Computed values

When electron transport in AuInSnS₃ (Cmcm) is calculated with HSE06 + SOC, the 900 K Seebeck coefficient when doped to 1e+18 carriers per cubic centimeter is -676 μV K⁻¹, the 900 K Seebeck coefficient when doped to 1e+19 carriers per cubic centimeter is -482 μV K⁻¹, the 900 K Seebeck coefficient when doped to 1e+20 carriers per cubic centimeter is -287 μV K⁻¹ and the 900 K Seebeck coefficient when doped to 1e+21 carriers per cubic centimeter is -117 μV K⁻¹.
We ran r2SCAN + SOC on hole carriers in Ni₃InN (Pm-3m) (remark: The undoped crystal's own electrons and holes change the coefficient by 10 μV/K or more up to 10²¹ per cm³ at 300 K, up to 10²¹ at 600 K and up to 10²¹ at 900 K, and the second set's often at heavier doping and lower temperature too. Those values hang on the overlap, and on giving electrons and holes the same relaxation time. r2SCAN can close a real gap. HSE06 gives these bands no gap) and found that its 300 K Seebeck coefficient when doped to 1e+18 carriers per cubic centimeter is 8 μV K⁻¹, its 300 K Seebeck coefficient when doped to 1e+19 carriers per cubic centimeter is 8 μV K⁻¹, its 300 K Seebeck coefficient when doped to 1e+20 carriers per cubic centimeter is 9 μV K⁻¹ and its 300 K Seebeck coefficient when doped to 1e+21 carriers per cubic centimeter is 9 μV K⁻¹.
We ran r2SCAN+rVV10 on CsEuSiS₄ (P2₁2₁2₁) (at 300 K) and found that its cubic anharmonic force as a percentage of the harmonic force at classical thermal displacements is 20, its four-phonon share of heat-carrying phonon scattering in per cent is 9 and its coherences' conductivity κC as a percentage of total lattice thermal conductivity is 9.
We ran r2SCAN and r2SCAN+rVV10 on Ag₄ZrSe₄ (I-42m) and found that its optical dielectric constant is 6.95, its ionic part of the relative permittivity is 1.64, its refractive index (RI) is 2.64, its double refraction is 0.044, its normal-incidence reflectivity from ε∞ is 0.202 and its electronic polarizability αe is 36.5 Å³ per formula unit.